{"formula": "GeSi2N4", "sg": "P21/m", "case": "(010) surface, 7.4 Å film", "xc": "PBE", "electron affinity [eV]": 4.83}
{"formula": "Janus SnSSe", "case": "2D sheet, 5 layers thick", "xc": "r2SCAN+rVV10", "remark": "doubtful", "electron affinity [eV]": 5.11}
{"formula": "zinc iodide", "case": "2D sheet", "xc": "HSE06", "electron affinity [eV]": 2.89}
{"formula": "titanium disulfide", "sg": "P63/mmc, #194", "case": "2D sheet, 4 layers thick", "xc": "r2SCAN", "electron affinity [eV]": 6.18}